{"formula": "amorphous ternary oxide containing indium and zinc in a mole ratio of 1 to 5", "case": "O atom (neighbours Zn at 1.89 Å (which has 4 O), Zn at 1.96 Å (4 O), Zn at 2.07 Å (5 O), In at 2.24 Å (6 O); 3.65 Å from the defect) at an O vacancy holding one H (charge -1; as H on metal; the missing O was bonded to 2 In and 2 Zn; nearest metals Zn at 1.8 Å, In at 2.3 Å, In at 2.4 Å, Zn at 2.7 Å and Zn at 3.6 Å)", "xc": "LAK on r2SCAN geometries", "remark": "such values missed their lab check; a learned potential made the glass; it may ionize in a larger cell; metals trap two of the electrons, and in HSE06 such forms are almost never as stable as charge +1", "quadrupole coupling C_Q of ¹⁷O [MHz]": -2.74, "field-gradient asymmetry η": 0.54}
{"formula": "amorphous ternary oxide containing indium and gallium in a mole ratio of 1 to 1", "case": "O atom (bonded to 1 In and 2 Ga; 2.50 Å from the defect) at interstitial H (charge -1; as a hydroxyl; nearest metals Ga at 2.3 Å, Ga at 2.5 Å, In at 2.6 Å, Ga at 2.6 Å and In at 2.9 Å)", "xc": "LAK on r2SCAN geometries", "remark": "such values missed their lab check; a learned potential made the glass; metals trap two of the electrons, and in HSE06 such forms are almost never as stable as charge +1; includes a lasting rearrangement of the glass", "quadrupole coupling C_Q of ¹⁷O [MHz]": 4.61}
{"formula": "amorphous ternary oxide containing gallium and zinc in a mole ratio of 2 to 1", "case": "O atom (bonded to 2 Ga and 2 Zn; 2.76 Å from the defect) at an O vacancy (charge 0; the missing O was bonded to 2 Ga and 1 Zn; nearest metals Ga at 1.4 Å, Ga at 1.6 Å, Zn at 2.4 Å, Ga at 3.1 Å and Ga at 3.3 Å)", "xc": "HSE06 on r2SCAN geometries", "remark": "such values missed their lab check; a learned potential made the glass", "quadrupole coupling C_Q of ¹⁷O [MHz]": 2.54}
{"formula": "amorphous ternary oxide containing gallium and zinc in a mole ratio of 1 to 1", "case": "O atom (bonded to 2 Ga and 1 Zn at 1.81 to 1.95 Å), defect-free quenched configuration #3", "xc": "HSE06 on r2SCAN geometries", "remark": "such values missed their lab check; a learned potential made the glass", "quadrupole coupling C_Q of ¹⁷O [MHz]": 6.26}